compound; symmetry; system; theory; remark; result
ZrAl8C7; R-3m; holes; r²SCAN with spin–orbit coupling; The undoped crystal's own electrons and holes change the coefficient by 10 μV/K or more up to 10²⁰ per cm³ at 300 K, up to 10²¹ at 600 K and up to 10²¹ at 900 K, and the second set's often at heavier doping and lower temperature too. Those values, of which some even have their sign reversed, hang on the overlap, and on giving electrons and holes the same relaxation time. r2SCAN can close a real gap. HSE06 gives these bands a gap of 0.30 eV; "maximum S²σ/τ at 300 K 8.1 ×10¹⁰ W/(m K² s); maximum S²σ/τ at 600 K 13 ×10¹⁰ W/(m K² s); maximum S²σ/τ at 900 K 11 ×10¹⁰ W/(m K² s)"
Bi₂ZnTiO₆ (bismuth zinc titanate); Cm; electron transport; HSE06 with spin–orbit coupling; -; peak relaxation-time-normalized power factor at 300 K with S at least 100 μV K⁻¹ in absolute value 2.7 ×10¹⁰ W/(m K² s)
C₇H₅KOS (potassium thiobenzoate); C2/c; electron transport; r²SCAN with spin–orbit coupling; -; "maximum S²σ/τ at 300 K 4.0 ×10¹⁰ W/(m K² s); maximum S²σ/τ at 600 K 7.0 ×10¹⁰ W/(m K² s)"
Ba2ZnGe2O7; P-421m; holes; HSE06 with spin–orbit coupling; The holes are so heavy that they may hop rather than move in bands, which the calculation assumes; "maximum S²σ/τ at 600 K 11 ×10¹⁰ W/(m K² s); maximum S²σ/τ at 900 K 12 ×10¹⁰ W/(m K² s)"
LaSc(BO₃)₂; R3̄; electron transport; HSE06 with spin–orbit coupling; -; "maximum S²σ/τ at 300 K 15 ×10¹⁰ W/(m K² s); maximum S²σ/τ at 600 K 28 ×10¹⁰ W/(m K² s); maximum S²σ/τ at 900 K 33 ×10¹⁰ W/(m K² s)"
Cd₄SiS₆; Cc; holes; HSE06 with spin–orbit coupling; -; maximum S²σ/τ at 300 K 12 ×10¹⁰ W/(m K² s)
MnAlSi; Pnma; electrons; HSE06 with spin–orbit coupling; -; "maximum S²σ/τ at 300 K 19 ×10¹⁰ W/(m K² s); maximum S²σ/τ at 600 K 53 ×10¹⁰ W/(m K² s); maximum S²σ/τ at 900 K 80 ×10¹⁰ W/(m K² s)"
GeSe₂ (germanium(IV) selenide); Fdd2; holes; HSE06 with spin–orbit coupling; -; "maximum S²σ/τ at 600 K 11 ×10¹⁰ W/(m K² s); maximum S²σ/τ at 900 K 13 ×10¹⁰ W/(m K² s)"
CdIn₄Sb₄Se; R3m; electron transport; HSE06 with spin–orbit coupling; -; "peak relaxation-time-normalized power factor at 600 K with S at least 100 μV K⁻¹ in absolute value 1.6 ×10¹⁰ W/(m K² s); peak relaxation-time-normalized power factor at 900 K with S at least 100 μV K⁻¹ in absolute value 3.6 ×10¹⁰ W/(m K² s)"
Sr₃MgPdO₆; R3̄c; holes; HSE06 with spin–orbit coupling; -; "maximum S²σ/τ at 300 K 12 ×10¹⁰ W/(m K² s); maximum S²σ/τ at 600 K 12 ×10¹⁰ W/(m K² s); maximum S²σ/τ at 900 K 12 ×10¹⁰ W/(m K² s)"
Ba3YInS6; R-3c; holes; r²SCAN with spin–orbit coupling; -; "maximum S²σ/τ at 300 K 17 ×10¹⁰ W/(m K² s); maximum S²σ/τ at 600 K 27 ×10¹⁰ W/(m K² s); maximum S²σ/τ at 900 K 33 ×10¹⁰ W/(m K² s)"
LaPdP; P63/mmc; electrons; HSE06 with spin–orbit coupling; -; maximum S²σ/τ at 300 K 0.96 ×10¹⁰ W/(m K² s)
NaZn(CO₃)(OH); Pc; holes; r²SCAN with spin–orbit coupling; -; maximum S²σ/τ at 300 K 16 ×10¹⁰ W/(m K² s)
IrP₃O₉; P1̄; electron transport; HSE06 with spin–orbit coupling; -; "maximum S²σ/τ at 600 K 9.2 ×10¹⁰ W/(m K² s); maximum S²σ/τ at 900 K 9.1 ×10¹⁰ W/(m K² s)"
Y₂Ti₄O₁₁; C2/c; holes; HSE06 with spin–orbit coupling; -; "maximum S²σ/τ at 300 K 11 ×10¹⁰ W/(m K² s); maximum S²σ/τ at 600 K 16 ×10¹⁰ W/(m K² s); maximum S²σ/τ at 900 K 17 ×10¹⁰ W/(m K² s)"
Ba₃TiSn₂O₉; P3̄m1; electron transport; HSE06 with spin–orbit coupling; -; maximum S²σ/τ at 300 K 4.6 ×10¹⁰ W/(m K² s)